First-principles data

wurtzite GaN [P63mc], interstitial F, charge -1, atom: N with 4 Ga at 1.91 to 2.00 Å and 1 F at 2.43 Å, 2.4 Å from the defect by r²SCAN ΔSCF (remark: such values missed their lab check) → core-level N 1s binding-energy shift (relative to the perfect crystal) -0.78 eV, initial-state part of the N 1s shift (relative to the perfect crystal) -0.81 eV, final-state (screening) part of the N 1s shift (relative to the perfect crystal) 0.03 eV
gaseous SbHCl2, name: dichlorohydridoantimony by ωB97X-D3(BJ) → Sb-H distance 1.705 Å, Sb-Cl distance (center to ligand) 2.330 Å, Cl-Sb-Cl angle 98 degrees, Cl-Sb-H angle 93 degrees
wurtzite AlN [P63mc], vacancy of N, net spin 1 μB at charge +2 and 0 μB at charge +1 by DD-r²SCAN → transition level above valence band (+2/+1) 1.54 eV, transition level below conduction band (+2/+1) 5.11 eV
non-crystalline In–Ga–Zn oxide with [In]:[Ga]:[Zn] = 1:2:1, O atom (bonded to 2 Ga and 1 Zn; to 1 In, 2 Ga and 1 Zn without the defect; 1.89 Å from the defect) at an O vacancy (charge +2; the missing O was bonded to 2 Ga and 1 Zn; nearest metals Zn at 2.2 Å, Ga at 2.3 Å, Ga at 2.3 Å, Ga at 3.0 Å and Ga at 3.2 Å) by HSE06 on r²SCAN geometries (remark: such values missed their lab check; a learned potential made the glass) → quadrupole coupling C_Q of ¹⁷O 4.36 MHz
aqueous reaction of HF with Si(NH<sub>2</sub>)<sub>3</sub>–NHSi(NH<sub>2</sub>)<sub>3</sub> (a molecular model of silicon nitride) to cleave the Si–N linkage, with 3 extra explicit water molecules and 1 M etchant, via an associative route by ωB97M-V/SMD//B3LYP-D4 (remark: this method missed its lab check) → electronic energy of the third intermediate relative to the separated reactants (adduct) -94.8 kJ/mol, electronic energy of the fourth transition state relative to the separated reactants (Si-N breaks) -82.4 kJ/mol, electronic energy of the product complex relative to the separated reactants -153.2 kJ/mol
CHNH* → CH* + NH* on Si-terminated NbSi<sub>2</sub>(10-12) by harmonic transition-state theory on RPBE//rev-vdW-DF2 (remark: the surface itself rearranges) → log10 of the backward rate constant in s⁻¹ (300 °C, per site at unit coverages) -2.3
H loss from cyclo[CCCH<sub>2</sub>CH<sub>2</sub>CCHCHCH<sub>2</sub>]* to the surface, giving cyclo[CCCH<sub>2</sub>CHCCHCHCH<sub>2</sub>]* + H*, on Rh(211) by optB88-vdW//rev-vdW-DF2 (remark: not checked against measurements) → reaction energy (each species adsorbed separately) -0.06 eV
gas-phase dissociative ionization e⁻ + CH2=CMeCOOMe → CH3OC(O)CCH2 + CH3⁺ + 2 e⁻, parent molecule: methyl methacrylate by ωB97M-V//ωB97X-D3(BJ) → thermochemical threshold energy at 0 K 14.09 eV
polar orthorhombic (Pca21) ZrO<sub>2</sub> with Mg on 6.25% of the cation sites and compensating vacancies on 3.12% of the O sites, (111) layer biaxially strained by 0%, one Zr<sub>30</sub>Mg<sub>2</sub>O<sub>62</sub> quasirandom cell, no configurational averaging by r²SCAN+rVV10 → mean Bader charge of Mg 1.77 e, mean Bader charge of Zr 2.68 e, mean Bader charge of O -1.36 e
asymmetric Σ27 35.4° (1 -4 1)/(-11 -4 5) GB in CsCl-type NiAl with Al on Ni sites, lowest-energy configuration found, 3.83 antisites/nm² by RPBE (remark: not checked against measurements) → segregation energy from a substitutional site in bulk NiAl (negative if bound) (mean per antisite atom) -1.31 eV
hexagonal lanthanum oxide, missing La atom, charge -2, spin 1/2, about Cs symmetry, nucleus: La with 7 O at 2.33 to 2.78 Å, 2.78 Å from the atom with the most spin by PBEsol on HSE06 geometries (remark: this charge is never the stable one; the state is in doubt) → net spin on the atom (in its Voronoi cell) -0.001 electrons
SiMe3Cl adsorbed on amorphous SiO2 with 4.1 OH per nm², non-dissociative adsorption, θ = 0.69 nm⁻² by rev-vdW-DF2//r²SCAN+rVV10 (remark: the same calculation in r2SCAN+rVV10 missed its lab check; one small patch, and a learned potential made the glass; the surface is metastable, as it has a lower form) → adsorption energy (negative if bound) -0.82 eV